DFT results

## B<sub>3</sub>P<sub>2</sub>Sb (I-4m2, #119)
TASK results
remark: doubtful
average electron effective mass: 0.31 m_0

## LuVSe<sub>4</sub> (I4<sub>1</sub>/amd, #141)
r2SCAN results
average electron effective mass: 0.55 m_0